fluorinated (-111) face of monoclinic-phase HfO2 carrying 18.3 fluorine atoms per square nanometer, surface F atom (bonded to Hf, and to Ti of the adsorbate; level with the adsorbate-free surface's top heavy atom; one of 2 alike) beside intact adsorbed TiCl4, coverage 0.76 per nm² by r2SCAN+rVV10 (remark: the surface is metastable, as it has a lower form; partly dissociated, with a bond stretched by over 18%; a bond of the surface opens) => bonded F–Hf distance 2.03 Å, substrate–adsorbate bond distance d(F–Ti) 2.07 Å